compound, symmetry, system, method, result
Rb2WO4, C2/m, "temperature: 900, carriers: electrons, doping: 19", r²SCAN, electron drift mobility along the second-best axis at T = 900 K from AMSET 2 cm2/V·s; relative contribution of polar optical phonons to electron scattering in the pure crystal at 900 K 99 %; Fröhlich scattering rate for electrons in the pristine material at 900 K 1252.6 per ps; μn from AMSET at 900 K and 10¹⁹ electrons/cm³ 2 cm2/V·s; n-type electrical conductivity from AMSET at a carrier density of 10¹⁹ cm⁻³ and T = 900 K 3 S/cm; AMSET power factor at 900 K and optimal electron doping along the most favourable axis 1.1 μW/(cm K²)
ordered MgSn0.5Si0.5P2, I-4, "temperature: 900, carriers: electrons, doping: 19", r²SCAN, electron drift mobility along the second-best axis at T = 900 K from AMSET 21 cm2/V·s; relative contribution of polar optical phonons to electron scattering in the pure crystal at 900 K 90 %; Fröhlich scattering rate for electrons in the pristine material at 900 K 100.6 per ps; μn from AMSET at 900 K and 10¹⁹ electrons/cm³ 19 cm2/V·s; n-type electrical conductivity from AMSET at a carrier density of 10¹⁹ cm⁻³ and T = 900 K 31 S/cm; electron DP constant 2.0 eV